Simulation summary

- amorphous Al2O3 with 7.2 OH groups/nm², N atom (in C16H41N4Ta; bonded to H, 2 C and Ta; donating an H bond to O) of reacted Ta(NtBu)(NEt2)3 (turned into C16H41N4Ta (with H2 from the slab, on O)), at a coverage of 0.45/nm²: r²SCAN ΔSCF on r²SCAN+rVV10 geometries (remark: not checked against measurements; one small patch, and a learned potential made the glass; the surface is metastable, as it has a lower form; other products may be lower) core-level N 1s binding-energy shift relative to N bonded to 2 C and Ta in gaseous Ta(NtBu)(NEt2)3 1.39 eV, initial-state part of the N 1s shift (relative to N bonded to 2 C and Ta in gaseous Ta(NtBu)(NEt2)3) 1.60 eV, final-state (screening) part of the N 1s shift (relative to N bonded to 2 C and Ta in gaseous Ta(NtBu)(NEt2)3) -0.21 eV
- TiN(001)/a-ZrO2/TiN(001) stack with 5.2 extra O atoms per nm², N atom (bonded to 6 Ti at 2.12 to 2.27 Å; 2.9 Å from the defect's centre; 2.2 Å into the electrode from the electrode's outer plane) at O on N's site (in the electrode's outer plane) in a stack: PBEsol ΔSCF on r²SCAN geometries (remark: atoms' shifts narrowly missed their lab check; one small model of the interface) N 1s BE shift vs. the same atom without the defect 0.07 eV, initial-state component of the N 1s CLS vs. the same atom in the defect-free cell 0.05 eV, ΔEB^final(N 1s), screening term only, vs. the same atom without the defect 0.02 eV